We ran DFT-PBEsol on hcp Cd in P63/mmc and found that its elastic constant C44 is 11.84 GPa, its ν_VRH is 0.331, its polycrystalline longitudinal sound velocity is 3.025 km/s, its transverse sound velocity v_t of the polycrystalline aggregate is 1.520 km/s and its Debye temperature from elastic wave velocities is 182.9 K. In experiments on it, the C44 is 18.5 GPa (hcp, single crystal), the Poisson's ratio is 0.3 (293 K, isotropic solid), the longitudinal speed of sound is 2800 m/s (typical value), the transverse speed of sound is 1500 m/s (from measured elastic properties) and the Debye temperature is 209 K (calorimetric, low-temperature limit). We ran PET-OMAD-S (machine-learned potential) on SrPd2Au in R-3m and found that its elastic constant C44 is 8.99 GPa and its ν_VRH is 0.309. We ran PET-OMat-S (machine-learned potential) on YCoP2 in I-4m2 and found that its elastic constant C44 is 91.77 GPa, its ν_VRH is 0.247, its polycrystalline longitudinal sound velocity is 6.531 km/s, its transverse sound velocity v_t of the polycrystalline aggregate is 3.786 km/s and its Debye temperature from elastic wave velocities is 491.3 K. When Hf2MnPd in Fm-3m is calculated with DFT-PBEsol, the elastic constant C44 is 59.63 GPa, the ν_VRH is 0.354, the polycrystalline longitudinal sound velocity is 4.375 km/s, the transverse sound velocity v_t of the polycrystalline aggregate is 2.080 km/s and the Debye temperature from elastic wave velocities is 274.1 K. We ran PET-OMAD-S (machine-learned potential) on Cd4BeSeTe4 in I-4m2 and found that its elastic constant C44 is 21.79 GPa, its ν_VRH is 0.337, its polycrystalline longitudinal sound velocity is 3.433 km/s, its transverse sound velocity v_t of the polycrystalline aggregate is 1.701 km/s and its Debye temperature from elastic wave velocities is 182.2 K. We ran MACE-MPA-0 (machine-learned potential) on MoCu2Ni in P4/mmm (remark: doubtful: it relaxed to a cell whose proportions differ from the given one's by over 8%) and found that its elastic constant C44 is 67.08 GPa and its ν_VRH is 0.388. When TaTi2Si3C6 in P3m1 is calculated with DFT-PBEsol, the elastic constant C44 is 34.93 GPa, the ν_VRH is 0.336, the polycrystalline longitudinal sound velocity is 7.581 km/s, the transverse sound velocity v_t of the polycrystalline aggregate is 3.767 km/s and the Debye temperature from elastic wave velocities is 553.6 K. We ran PET-MAD-S 1.6 (machine-learned potential) on Zr4N3 in I4/mmm and found that its elastic constant C44 is 113.9 GPa, its ν_VRH is 0.232, its polycrystalline longitudinal sound velocity is 7.153 km/s, its transverse sound velocity v_t of the polycrystalline aggregate is 4.224 km/s and its Debye temperature from elastic wave velocities is 579.5 K.